Relaxed structures from a DFT study of Mo on Si's site at the C core of the basal 90° Shockley partial in SiC (P63mc)

They can include metastable forms and reference structures, such as a clean host or a free molecule. Learned potentials proposed many of the starting structures, and made any amorphous part.

The defect in the dipole's cell (C448MoSi447, charge +1, net moment 1 μB), relaxed in r2SCAN:
896
Lattice="19.5304 -20.1947 -1.4829 17.7455 20.1947 1.5496 0 0 12.3107" pbc="T T T"
C 7.016 -2.979 -0.081
Si 5.315 -2.281 -0.077
C 19.103 -17.971 -0.024
Si 20.899 -17.345 -0.019
C 20.984 -15.452 0.001
C 15.689 -15.424 -0.009
Si 17.462 -14.801 -0.001
Si 22.774 -14.825 0.009
C 17.499 -12.908 0.017
C 22.815 -12.921 0.03
Si 15.736 -12.276 0.016
Si 21.041 -12.285 0.027
C 10.428 -10.414 0.022
C 15.736 -10.396 0.031
C 21.052 -10.391 0.042
Si 13.963 -9.779 0.031
Si 19.272 -9.76 0.041
C 8.647 -7.95 0.007
C 13.941 -7.9 0.046
Si 10.419 -7.356 0.035
C 31.811 -5.316 0.03
Si 6.935 -4.865 -0.034
Si 28.178 -4.574 0.037
C 33.734 -2.811 0
C 28.168 -2.601 0.003
Si 31.965 -2.149 -0.018
Si 26.389 -12.308 0.05
C 26.399 -10.394 0.054
Si 24.618 -9.745 0.052
C 19.25 -7.863 0.056
C 24.615 -7.829 0.065
C 29.972 -7.823 0.053
Si 15.697 -7.259 0.054
Si 21.022 -7.23 0.063
Si 26.398 -7.175 0.067
C 10.41 -5.502 0.054
C 15.644 -5.375 0.074
C 20.968 -5.339 0.082
C 26.383 -5.255 0.08
Si 12.138 -4.814 0.065
Si 17.393 -4.728 0.081
Si 22.737 -4.692 0.092
C 12.074 -2.924 0.096
C 17.278 -2.835 0.102
C 22.62 -2.799 0.121
Si 10.309 -2.375 0.083
Si 15.484 -2.22 0.106
Si 20.793 -2.187 0.112
Si 26.224 -2.075 0.131
C 15.258 -0.333 0.13
C 20.576 -0.304 0.13
Si 18.771 0.323 0.116
C 9.993 -0.511 0.166
Si 13.436 0.28 0.156
Si 24.047 0.37 0.191
C 25.841 -0.22 0.298
C 29.62 -0.194 1.305
C 7.797 -0.61 1.405
C 2.91 -0.323 1.438
Si 4.729 0.281 1.41
Si 31.41 0.387 1.429
Si 18.243 -17.333 1.517
C 23.656 -15.47 1.546
C 18.329 -15.442 1.535
Si 14.833 -14.776 1.532
Si 20.109 -14.811 1.543
Si 7.767 -7.351 1.54
C 7.777 -5.485 1.528
C 4.427 -2.892 1.474
C 30.997 -2.758 1.534
Si 7.818 -2.469 1.512
Si 2.701 -2.222 1.47
Si 34.666 -2.186 1.533
Si 29.207 -2.05 1.502
C 34.878 -0.292 1.496
Si 36.679 0.333 1.512
C 4.94 2.178 1.456
C 31.586 2.275 1.502
Si 6.763 2.797 1.497
Si 33.359 2.882 1.518
Si 28.166 3.021 1.526
C 6.819 4.692 1.512
C 28.179 4.869 1.541
Si 29.948 5.451 1.541
Si 10.43 10.443 1.544
C 15.798 12.31 1.533
C 21.099 12.281 1.539
Si 17.582 12.93 1.532
Si 22.87 12.881 1.54
Si 12.241 12.977 1.53
C 17.642 14.823 1.513
C 22.907 14.762 1.52
Si 19.431 15.447 1.511
Si 14.096 15.486 1.508
C 19.552 17.345 1.484
Si 17.807 17.993 1.482
C 14.857 -12.893 1.551
C 20.152 -12.913 1.562
C 25.487 -12.938 1.584
Si 13.091 -12.272 1.551
Si 18.382 -12.282 1.56
Si 23.71 -12.29 1.574
C 13.087 -10.404 1.565
C 18.388 -10.394 1.575
C 23.724 -10.387 1.587
Si 11.313 -9.806 1.563
Si 16.613 -9.765 1.574
Si 21.941 -9.753 1.585
Si 27.291 -9.743 1.597
C 11.3 -7.942 1.572
C 16.588 -7.875 1.59
C 21.927 -7.85 1.6
C 27.295 -7.817 1.602
Si 13.053 -7.295 1.584
Si 18.352 -7.243 1.597
Si 23.706 -7.208 1.606
Si 29.079 -7.168 1.591
C 13.014 -5.418 1.604
C 18.294 -5.355 1.616
C 23.665 -5.31 1.625
C 29.091 -5.234 1.578
Si 9.539 -4.896 1.584
Si 14.75 -4.751 1.614
Si 20.054 -4.713 1.625
Si 30.922 -4.658 1.566
Si 25.445 -4.644 1.63
C 9.542 -3.031 1.624
C 14.641 -2.856 1.638
C 19.933 -2.821 1.647
Si 12.853 -2.259 1.648
Si 18.126 -2.201 1.643
C 10.501 2.099 1.628
C 15.939 2.202 1.633
C 21.25 2.229 1.638
C 26.431 2.39 1.637
Si 12.311 2.773 1.63
Si 17.704 2.837 1.628
Si 22.988 2.876 1.641
C 12.239 4.675 1.594
C 17.616 4.726 1.604
C 22.922 4.76 1.608
Si 8.631 5.298 1.562
Si 14.026 5.334 1.595
Si 19.381 5.364 1.603
Si 24.664 5.43 1.595
C 8.638 7.224 1.554
C 13.993 7.241 1.574
C 19.34 7.257 1.581
C 24.643 7.301 1.577
C 29.954 7.321 1.559
Si 12.208 7.871 1.568
Si 17.56 7.879 1.576
Si 22.869 7.892 1.579
Si 28.18 7.921 1.562
C 12.207 9.781 1.551
C 17.55 9.77 1.557
C 22.856 9.765 1.564
Si 15.776 10.408 1.551
Si 21.088 10.393 1.558
Si 26.397 10.379 1.566
C 25.351 -2.745 1.667
Si 23.487 -2.156 1.664
C 12.531 -0.377 1.706
C 17.918 -0.316 1.655
C 23.219 -0.279 1.715
Si 16.106 0.309 1.661
Si 21.42 0.338 1.673
Si 10.63 0.192 1.767
Si 26.623 0.545 1.88
Si 28.832 0.549 2.808
Si 7.272 0.258 2.939
C 6.969 -3.022 3.044
Si 5.292 -2.277 3.019
C 5.493 -0.37 2.972
C 32.236 -0.263 2.982
Si 2.054 0.32 2.986
Si 34.034 0.349 3.03
C 7.644 2.119 3.019
C 2.237 2.211 3.001
C 29.009 2.395 3.043
Si 4.046 2.829 3.003
Si 30.767 2.944 3.048
Si 16.774 15.464 3.048
C 16.892 17.362 3.025
C 19.102 -17.971 3.056
Si 20.896 -17.345 3.062
C 20.983 -15.452 3.08
C 15.689 -15.424 3.068
Si 17.462 -14.801 3.076
Si 22.772 -14.823 3.089
C 17.499 -12.908 3.095
C 22.815 -12.92 3.108
Si 15.736 -12.276 3.093
Si 21.04 -12.285 3.105
Si 26.388 -12.307 3.129
C 10.428 -10.415 3.099
C 15.736 -10.396 3.109
C 21.052 -10.39 3.12
C 26.399 -10.393 3.133
Si 13.963 -9.778 3.107
Si 19.272 -9.759 3.118
Si 24.618 -9.744 3.13
C 8.647 -7.95 3.084
C 13.94 -7.898 3.12
C 19.25 -7.863 3.133
C 24.615 -7.829 3.142
C 29.972 -7.823 3.13
Si 10.417 -7.35 3.106
Si 15.696 -7.258 3.13
Si 21.022 -7.23 3.141
Si 26.398 -7.175 3.144
C 10.404 -5.492 3.122
C 15.642 -5.373 3.149
C 31.811 -5.316 3.108
Si 6.916 -4.883 3.068
Si 12.134 -4.812 3.146
Si 28.178 -4.574 3.115
C 33.734 -2.811 3.077
C 28.168 -2.601 3.08
Si 31.965 -2.149 3.06
C 34.205 2.239 3.055
Si 9.533 2.692 3.137
C 9.522 4.624 3.114
C 14.936 4.709 3.139
C 20.277 4.737 3.146
C 25.546 4.832 3.135
C 30.812 4.817 3.075
Si 5.924 5.347 3.051
Si 11.321 5.299 3.125
Si 16.712 5.353 3.138
Si 22.032 5.38 3.142
Si 27.301 5.466 3.091
C 11.31 7.221 3.106
C 16.671 7.251 3.117
C 21.996 7.266 3.121
C 27.295 7.327 3.099
Si 9.532 7.871 3.094
Si 14.886 7.874 3.111
Si 20.22 7.881 3.117
Si 25.52 7.911 3.112
C 9.537 9.791 3.084
C 14.882 9.773 3.093
C 20.206 9.765 3.099
C 25.511 9.773 3.106
Si 13.105 10.419 3.087
Si 18.437 10.401 3.093
Si 23.738 10.383 3.1
C 13.125 12.33 3.072
C 18.454 12.297 3.074
C 23.739 12.259 3.084
Si 14.918 12.945 3.069
Si 20.23 12.912 3.075
C 14.973 14.841 3.05
C 20.283 14.801 3.055
Si 22.062 15.407 3.056
C 20.968 -5.338 3.16
C 26.383 -5.255 3.158
Si 17.391 -4.727 3.157
Si 22.737 -4.692 3.169
C 12.066 -2.924 3.182
C 17.272 -2.834 3.177
C 22.62 -2.799 3.198
Si 10.3 -2.389 3.209
Si 15.475 -2.218 3.179
Si 20.793 -2.187 3.188
Si 26.225 -2.075 3.208
C 15.235 -0.333 3.199
C 20.576 -0.303 3.207
Si 13.399 0.277 3.231
Si 18.771 0.323 3.192
C 13.241 2.17 3.175
C 18.607 2.215 3.17
C 23.868 2.26 3.186
Si 15.021 2.817 3.166
Si 20.359 2.851 3.172
Si 25.571 2.97 3.173
Si 24.048 0.37 3.268
C 25.842 -0.22 3.376
C 9.828 -0.555 3.461
C 8.258 -0.56 4.213
C 29.62 -0.194 4.383
Si 7.87 -2.4 4.54
C 2.887 -0.321 4.532
Si 4.684 0.298 4.518
Si 31.41 0.387 4.507
C 4.918 2.188 4.543
C 17.996 19.89 4.537
Si 18.243 -17.332 4.597
C 23.654 -15.467 4.628
C 18.328 -15.441 4.614
Si 14.833 -14.776 4.61
Si 20.109 -14.811 4.622
C 14.857 -12.893 4.629
C 20.151 -12.913 4.64
Si 13.091 -12.272 4.628
Si 18.382 -12.282 4.638
C 13.087 -10.404 4.642
Si 11.312 -9.806 4.639
C 11.3 -7.94 4.645
Si 7.766 -7.36 4.622
C 7.778 -5.504 4.609
Si 30.923 -4.658 4.644
C 4.413 -2.888 4.56
C 30.998 -2.758 4.611
Si 2.691 -2.22 4.556
Si 34.665 -2.186 4.612
Si 29.207 -2.05 4.58
C 34.876 -0.292 4.576
Si 36.676 0.333 4.595
C 31.587 2.275 4.58
Si 6.753 2.795 4.56
Si 33.36 2.882 4.596
Si 28.166 3.021 4.603
C 6.812 4.691 4.59
C 28.179 4.869 4.619
Si 8.625 5.294 4.64
Si 29.948 5.451 4.618
C 8.636 7.223 4.632
C 29.954 7.321 4.637
Si 12.206 7.867 4.644
Si 28.18 7.921 4.639
C 12.206 9.779 4.627
C 17.55 9.77 4.635
C 22.856 9.765 4.641
Si 10.43 10.442 4.622
Si 15.776 10.407 4.629
Si 21.086 10.391 4.636
Si 26.397 10.379 4.643
C 15.798 12.309 4.611
C 21.094 12.277 4.617
Si 17.581 12.929 4.61
Si 22.864 12.874 4.621
Si 12.241 12.977 4.608
C 22.894 14.748 4.604
C 17.64 14.823 4.591
Si 19.428 15.446 4.59
Si 14.096 15.486 4.586
C 19.546 17.346 4.565
Si 17.802 17.993 4.561
C 25.487 -12.939 4.663
Si 23.71 -12.29 4.653
C 18.388 -10.394 4.653
C 23.724 -10.387 4.665
Si 16.613 -9.765 4.651
Si 21.941 -9.753 4.663
Si 27.291 -9.743 4.674
C 16.588 -7.875 4.666
C 21.927 -7.85 4.677
C 27.295 -7.816 4.68
Si 13.053 -7.297 4.659
Si 18.352 -7.243 4.674
Si 23.706 -7.208 4.684
Si 29.079 -7.168 4.668
C 13.016 -5.422 4.679
C 18.294 -5.355 4.692
C 23.665 -5.31 4.702
C 29.091 -5.234 4.656
Si 9.538 -4.916 4.669
Si 14.751 -4.752 4.691
Si 20.054 -4.713 4.701
Si 25.445 -4.644 4.707
C 9.547 -3.08 4.721
C 14.646 -2.858 4.716
C 19.933 -2.821 4.722
C 25.351 -2.745 4.744
Si 12.862 -2.261 4.729
Si 18.125 -2.201 4.716
Si 23.487 -2.156 4.741
C 17.916 -0.316 4.727
Si 16.102 0.309 4.73
Si 21.421 0.338 4.75
C 10.501 2.088 4.706
C 15.938 2.202 4.707
C 21.251 2.229 4.715
C 26.431 2.39 4.714
Si 12.304 2.772 4.704
Si 17.704 2.837 4.704
Si 22.989 2.876 4.718
C 12.236 4.673 4.671
C 17.616 4.725 4.681
C 22.922 4.76 4.685
Si 14.023 5.333 4.672
Si 19.381 5.364 4.68
Si 24.665 5.43 4.672
C 13.992 7.24 4.652
C 19.34 7.257 4.659
C 24.643 7.301 4.654
Si 17.56 7.879 4.654
Si 22.869 7.892 4.656
C 12.553 -0.378 4.799
C 23.22 -0.279 4.792
Si 10.68 0.19 4.909
Si 26.623 0.545 4.958
Si 7.472 0.214 5.854
Si 28.832 0.549 5.886
C 5.603 -0.361 5.992
C 19.102 -17.97 6.137
Si 20.896 -17.343 6.142
C 15.689 -15.424 6.146
Si 6.929 -4.861 6.131
C 7.002 -2.984 6.088
Si 5.321 -2.26 6.078
Si 31.965 -2.149 6.138
C 32.236 -0.262 6.061
Si 2.05 0.322 6.075
Si 34.033 0.35 6.11
C 7.678 2.111 6.067
C 2.233 2.213 6.085
C 34.205 2.239 6.134
C 29.008 2.395 6.121
Si 4.042 2.834 6.086
Si 30.767 2.944 6.125
Si 5.924 5.345 6.128
C 13.125 12.33 6.149
Si 14.918 12.945 6.146
C 14.973 14.841 6.129
C 20.28 14.801 6.135
Si 22.057 15.409 6.136
Si 16.774 15.464 6.127
C 16.891 17.362 6.106
C 20.983 -15.45 6.16
Si 17.462 -14.801 6.154
Si 22.773 -14.823 6.168
C 17.499 -12.908 6.173
C 22.814 -12.92 6.188
Si 15.736 -12.276 6.171
Si 21.04 -12.284 6.183
Si 26.389 -12.308 6.206
C 10.429 -10.416 6.176
C 15.736 -10.396 6.186
C 21.052 -10.39 6.197
C 26.399 -10.393 6.211
Si 13.963 -9.78 6.184
Si 19.271 -9.759 6.196
Si 24.618 -9.744 6.207
C 8.649 -7.956 6.163
C 13.941 -7.901 6.196
C 19.25 -7.863 6.211
C 24.615 -7.829 6.22
C 29.972 -7.823 6.208
Si 10.42 -7.36 6.186
Si 15.697 -7.26 6.206
Si 21.022 -7.23 6.218
Si 26.398 -7.175 6.222
C 10.412 -5.509 6.202
C 15.645 -5.376 6.225
C 20.968 -5.339 6.237
C 26.383 -5.255 6.235
C 31.811 -5.315 6.186
Si 12.14 -4.823 6.223
Si 17.393 -4.728 6.233
Si 22.737 -4.692 6.246
Si 28.178 -4.574 6.192
C 33.733 -2.811 6.156
C 28.168 -2.601 6.158
C 13.247 2.17 6.249
C 18.608 2.215 6.246
Si 9.546 2.697 6.208
Si 15.024 2.819 6.241
Si 20.36 2.851 6.248
C 9.528 4.628 6.192
C 14.937 4.71 6.215
C 20.277 4.737 6.223
C 25.546 4.832 6.212
C 30.812 4.817 6.152
Si 11.323 5.301 6.202
Si 16.713 5.354 6.215
Si 22.032 5.38 6.22
Si 27.301 5.466 6.168
C 11.311 7.222 6.184
C 16.672 7.252 6.195
C 21.996 7.266 6.198
C 27.295 7.327 6.177
Si 9.532 7.871 6.171
Si 14.887 7.874 6.188
Si 20.22 7.881 6.195
Si 25.52 7.911 6.189
C 9.537 9.791 6.161
C 14.882 9.773 6.17
C 20.206 9.765 6.178
C 25.511 9.772 6.183
Si 13.105 10.419 6.164
Si 18.437 10.401 6.171
Si 23.737 10.381 6.179
C 18.454 12.297 6.152
C 23.738 12.254 6.163
Si 20.229 12.912 6.153
C 12.084 -2.936 6.261
C 17.279 -2.835 6.253
C 22.62 -2.799 6.275
Si 10.322 -2.412 6.285
Si 15.486 -2.22 6.254
Si 20.794 -2.187 6.265
Si 26.224 -2.075 6.286
C 15.255 -0.334 6.275
C 20.577 -0.304 6.282
Si 13.431 0.277 6.307
Si 18.773 0.323 6.265
Si 24.047 0.37 6.346
C 23.867 2.26 6.264
Si 25.57 2.97 6.251
C 25.842 -0.22 6.454
C 9.891 -0.576 6.564
C 8.322 -0.561 7.248
C 29.619 -0.194 7.46
C 4.434 -2.877 7.627
Si 7.895 -2.394 7.6
Si 2.708 -2.217 7.628
C 2.934 -0.32 7.597
Si 4.761 0.293 7.56
Si 31.409 0.387 7.585
C 4.939 2.184 7.613
Si 6.774 2.778 7.611
C 19.544 17.346 7.649
Si 17.8 17.994 7.643
C 17.994 19.89 7.622
Si 18.242 -17.331 7.675
C 23.66 -15.473 7.704
C 18.328 -15.44 7.692
Si 14.833 -14.776 7.687
Si 20.108 -14.81 7.7
C 14.857 -12.894 7.707
C 20.151 -12.912 7.718
C 25.489 -12.943 7.739
Si 13.092 -12.272 7.706
Si 18.382 -12.282 7.715
Si 23.711 -12.292 7.73
C 13.089 -10.406 7.72
C 18.388 -10.394 7.731
C 23.725 -10.388 7.742
Si 11.314 -9.809 7.717
Si 16.613 -9.765 7.729
Si 21.941 -9.753 7.74
C 11.303 -7.947 7.724
C 16.588 -7.875 7.744
Si 7.766 -7.358 7.695
Si 13.057 -7.304 7.737
Si 29.079 -7.168 7.746
C 7.779 -5.499 7.679
C 29.091 -5.234 7.733
Si 9.544 -4.928 7.743
Si 30.922 -4.658 7.722
C 30.997 -2.758 7.689
Si 34.664 -2.185 7.691
Si 29.206 -2.05 7.658
C 34.876 -0.291 7.657
Si 36.677 0.334 7.676
C 31.586 2.275 7.657
Si 33.359 2.883 7.674
Si 28.166 3.021 7.681
C 6.821 4.681 7.662
C 12.241 4.675 7.747
C 28.179 4.869 7.696
Si 8.629 5.296 7.713
Si 14.027 5.335 7.748
Si 24.664 5.43 7.75
Si 29.949 5.451 7.696
C 8.637 7.224 7.709
C 13.994 7.242 7.729
C 19.34 7.257 7.737
C 24.643 7.3 7.732
C 29.955 7.32 7.714
Si 12.207 7.869 7.72
Si 17.56 7.88 7.731
Si 22.869 7.891 7.734
Si 28.181 7.92 7.716
C 12.207 9.781 7.705
C 17.55 9.77 7.713
C 22.855 9.764 7.72
Si 10.43 10.443 7.699
Si 15.776 10.408 7.706
Si 21.088 10.393 7.713
Si 26.398 10.375 7.721
C 15.798 12.31 7.688
C 21.097 12.28 7.695
Si 17.581 12.929 7.688
Si 22.869 12.88 7.697
Si 12.241 12.977 7.685
C 17.639 14.823 7.67
C 22.904 14.758 7.678
Si 19.427 15.447 7.67
Si 14.096 15.486 7.664
Si 27.291 -9.742 7.752
C 21.927 -7.85 7.755
C 27.295 -7.816 7.758
Si 18.352 -7.243 7.752
Si 23.706 -7.208 7.762
C 13.024 -5.431 7.755
C 18.295 -5.355 7.77
C 23.664 -5.31 7.78
Si 14.758 -4.756 7.767
Si 20.054 -4.714 7.779
Si 25.444 -4.644 7.785
C 9.562 -3.096 7.795
C 14.662 -2.862 7.791
C 19.936 -2.821 7.8
C 25.35 -2.745 7.822
Si 12.885 -2.268 7.803
Si 18.13 -2.202 7.794
Si 23.486 -2.157 7.819
C 17.927 -0.317 7.803
Si 16.121 0.309 7.804
Si 21.419 0.338 7.827
C 10.519 2.081 7.781
C 15.945 2.202 7.782
C 21.25 2.229 7.793
C 26.431 2.39 7.792
Si 12.316 2.774 7.778
Si 17.707 2.838 7.78
Si 22.988 2.876 7.796
C 17.618 4.726 7.758
C 22.922 4.76 7.763
Si 19.382 5.365 7.757
C 12.601 -0.381 7.871
C 23.219 -0.279 7.87
Si 10.746 0.176 7.983
Si 26.623 0.544 8.036
Si 7.521 0.222 8.897
Si 28.832 0.549 8.964
C 5.655 -0.363 9.066
C 32.234 -0.262 9.138
Si 2.08 0.321 9.142
C 7.7 2.113 9.142
C 19.104 -17.97 9.211
Si 20.9 -17.344 9.216
C 20.984 -15.451 9.235
C 15.689 -15.424 9.224
Si 17.461 -14.8 9.232
Si 22.775 -14.825 9.244
Si 15.736 -12.276 9.249
C 8.649 -7.955 9.239
Si 6.936 -4.861 9.203
C 7.016 -2.978 9.154
C 33.732 -2.811 9.234
C 28.168 -2.601 9.236
Si 5.336 -2.259 9.151
Si 31.964 -2.149 9.216
Si 34.031 0.35 9.187
C 2.245 2.212 9.16
C 34.204 2.24 9.212
C 29.008 2.395 9.199
Si 4.056 2.826 9.157
Si 30.767 2.944 9.203
C 30.812 4.817 9.23
Si 5.929 5.339 9.2
Si 27.301 5.466 9.246
Si 9.534 7.873 9.247
C 9.537 9.792 9.239
C 14.882 9.774 9.248
Si 13.106 10.42 9.241
Si 18.437 10.402 9.249
C 13.125 12.331 9.227
C 18.456 12.298 9.23
C 23.739 12.255 9.239
Si 14.918 12.945 9.224
Si 20.232 12.914 9.23
C 14.973 14.841 9.207
C 20.286 14.805 9.211
Si 22.066 15.417 9.209
Si 16.774 15.464 9.205
C 16.89 17.362 9.185
C 17.499 -12.908 9.251
C 22.815 -12.921 9.264
Si 21.04 -12.285 9.26
Si 26.39 -12.308 9.283
C 10.43 -10.416 9.255
C 15.736 -10.396 9.264
C 21.052 -10.391 9.275
C 26.399 -10.394 9.287
Si 13.963 -9.78 9.263
Si 19.272 -9.76 9.273
Si 24.619 -9.745 9.285
C 13.941 -7.901 9.277
C 19.25 -7.863 9.289
C 24.615 -7.829 9.298
C 29.972 -7.822 9.286
Si 10.423 -7.364 9.263
Si 15.697 -7.261 9.285
Si 21.022 -7.23 9.296
Si 26.398 -7.175 9.3
C 10.419 -5.515 9.279
C 15.646 -5.377 9.305
C 20.968 -5.339 9.315
C 26.382 -5.255 9.313
C 31.811 -5.316 9.264
Si 12.152 -4.834 9.298
Si 17.395 -4.729 9.312
Si 22.737 -4.692 9.325
Si 28.178 -4.574 9.27
C 12.114 -2.955 9.331
C 17.284 -2.837 9.332
Si 10.364 -2.445 9.343
Si 15.494 -2.222 9.333
Si 20.794 -2.187 9.344
C 15.283 -0.335 9.348
Si 18.772 0.322 9.346
C 13.263 2.174 9.321
C 18.606 2.214 9.325
C 23.867 2.26 9.342
Si 9.569 2.71 9.274
Si 15.034 2.824 9.317
Si 20.359 2.85 9.327
Si 25.57 2.97 9.329
C 9.535 4.635 9.265
C 14.943 4.714 9.292
C 20.277 4.737 9.301
C 25.546 4.832 9.29
Si 11.33 5.307 9.277
Si 16.716 5.356 9.292
Si 22.032 5.38 9.298
C 11.314 7.226 9.261
C 16.674 7.253 9.272
C 21.996 7.266 9.276
C 27.296 7.327 9.254
Si 14.889 7.876 9.265
Si 20.221 7.882 9.273
Si 25.52 7.91 9.267
C 20.207 9.766 9.255
C 25.511 9.771 9.261
Si 23.737 10.381 9.256
C 22.62 -2.799 9.353
Si 26.224 -2.075 9.364
C 20.577 -0.304 9.362
Si 13.478 0.282 9.37
Si 24.046 0.369 9.424
C 25.841 -0.22 9.532
C 9.983 -0.616 9.583
C 8.505 -0.601 10.209
C 29.619 -0.194 10.538
Si 4.803 0.285 10.636
C 4.436 -2.886 10.695
Si 7.92 -2.414 10.664
Si 2.713 -2.219 10.702
Si 29.206 -2.05 10.735
C 2.952 -0.322 10.674
C 34.879 -0.291 10.73
Si 36.681 0.334 10.747
Si 31.409 0.387 10.663
C 4.955 2.178 10.692
C 31.586 2.275 10.735
Si 6.778 2.779 10.675
C 6.828 4.68 10.74
C 17.642 14.824 10.747
Si 19.431 15.448 10.745
Si 14.096 15.486 10.742
C 19.552 17.348 10.721
Si 17.807 17.994 10.718
C 18.012 19.891 10.696
Si 18.243 -17.332 10.75
C 23.66 -15.473 10.779
C 18.328 -15.441 10.768
Si 14.832 -14.776 10.765
Si 20.109 -14.811 10.776
C 14.857 -12.893 10.785
C 20.151 -12.913 10.795
C 25.49 -12.943 10.815
Si 13.091 -12.272 10.784
Si 18.382 -12.282 10.793
Si 23.711 -12.292 10.807
C 13.088 -10.405 10.798
C 18.388 -10.394 10.808
C 23.725 -10.388 10.82
Si 11.313 -9.807 10.797
Si 16.613 -9.765 10.807
Si 21.941 -9.753 10.818
Si 27.291 -9.743 10.829
C 11.301 -7.944 10.806
C 16.588 -7.875 10.823
C 21.927 -7.85 10.833
C 27.295 -7.817 10.835
Si 7.767 -7.359 10.771
Si 13.055 -7.301 10.819
Si 18.352 -7.243 10.83
Si 23.706 -7.208 10.839
Si 29.079 -7.168 10.824
C 7.782 -5.5 10.754
C 13.022 -5.427 10.84
C 18.295 -5.355 10.849
C 29.091 -5.234 10.811
Si 9.55 -4.933 10.818
Si 14.758 -4.756 10.848
Si 30.922 -4.658 10.799
C 30.997 -2.758 10.767
Si 34.666 -2.185 10.767
C 10.542 2.1 10.84
Si 12.334 2.786 10.848
Si 33.358 2.883 10.751
Si 28.166 3.021 10.759
C 12.25 4.684 10.823
C 17.617 4.726 10.837
C 22.922 4.76 10.841
C 28.179 4.869 10.774
Si 8.636 5.301 10.786
Si 14.033 5.34 10.825
Si 19.382 5.365 10.836
Si 24.664 5.43 10.828
Si 29.948 5.451 10.774
C 8.639 7.225 10.786
C 13.996 7.245 10.807
C 19.34 7.257 10.815
C 24.643 7.3 10.81
C 29.955 7.32 10.792
Si 12.21 7.873 10.797
Si 17.561 7.88 10.809
Si 22.869 7.892 10.812
Si 28.181 7.92 10.795
C 12.208 9.783 10.782
C 17.55 9.771 10.791
C 22.856 9.764 10.797
Si 10.43 10.443 10.777
Si 15.776 10.408 10.784
Si 21.088 10.394 10.791
Si 26.398 10.376 10.798
C 15.799 12.31 10.766
C 21.099 12.282 10.772
Si 17.582 12.93 10.765
Si 22.871 12.881 10.773
Si 12.241 12.977 10.763
C 22.91 14.76 10.753
C 23.664 -5.31 10.858
Si 20.054 -4.714 10.858
Si 25.444 -4.644 10.863
C 9.577 -3.108 10.854
C 14.663 -2.863 10.872
C 19.935 -2.821 10.88
C 25.35 -2.745 10.9
Si 12.889 -2.267 10.877
Si 18.128 -2.202 10.875
Si 23.486 -2.156 10.897
C 12.655 -0.374 10.916
C 17.923 -0.317 10.888
C 23.218 -0.279 10.948
Si 16.115 0.309 10.891
Si 21.419 0.338 10.906
C 15.941 2.202 10.865
C 21.249 2.229 10.871
C 26.431 2.39 10.87
Si 17.706 2.838 10.861
Si 22.988 2.876 10.874
Si 10.841 0.198 10.981
Si 26.622 0.545 11.113
Si 28.832 0.549 12.042
Mo 7.821 0.218 12.051
C 5.606 -0.411 12.178
C 32.236 -0.262 12.215
Si 2.07 0.32 12.212
C 2.245 2.211 12.232
Si 4.056 2.825 12.233
Si 34.033 0.35 12.263
C 7.734 2.2 12.259
C 34.205 2.24 12.288
C 29.008 2.395 12.277
Si 30.767 2.944 12.281
C 9.547 4.653 12.341
C 30.812 4.817 12.308
Si 5.929 5.34 12.28
Si 27.301 5.466 12.324
C 11.317 7.23 12.338
C 27.295 7.327 12.332
Si 9.534 7.873 12.326
Si 14.888 7.876 12.344
Si 25.52 7.911 12.345
C 9.538 9.792 12.316
C 14.882 9.774 12.326
C 20.207 9.766 12.333
C 25.511 9.773 12.339
Si 13.106 10.42 12.32
Si 18.437 10.402 12.327
Si 23.737 10.382 12.333
C 13.126 12.33 12.305
C 18.456 12.298 12.307
C 23.739 12.257 12.317
Si 14.918 12.945 12.302
Si 20.232 12.914 12.307
C 14.974 14.841 12.284
C 20.287 14.803 12.287
Si 22.066 15.412 12.282
Si 16.775 15.464 12.282
C 16.893 17.362 12.259
C 13.247 2.173 12.408
C 18.606 2.215 12.404
C 23.867 2.26 12.419
Si 9.623 2.746 12.358
Si 15.026 2.82 12.399
Si 20.359 2.851 12.405
Si 25.57 2.97 12.406
C 14.939 4.712 12.372
C 20.277 4.737 12.379
C 25.546 4.832 12.368
Si 11.341 5.316 12.356
Si 16.714 5.354 12.371
Si 22.032 5.38 12.376
C 16.673 7.252 12.35
C 21.996 7.267 12.354
Si 20.22 7.882 12.351
C 18.006 19.89 13.766
